We ran DFT (r2SCAN) on a Ga atom (bonded to 5 O; 2.73 Å from the defect) at an O vacancy (charge 0; the missing O was bonded to 1 Ga and 2 Zn; nearest metals Ga at 1.5 Å, Zn at 1.7 Å, Zn at 1.9 Å, Ga at 2.7 Å and Ga at 2.7 Å) in a-InGaZnO4 (cooling rate 270 K/ps) (remark: such values missed their lab check; a learned potential made the glass; includes a lasting rearrangement of the glass; the sign means little, as η is near 1) and found that its ⁷¹Ga quadrupole coupling constant (C_Q) is -13.4 MHz and its ηQ is 1.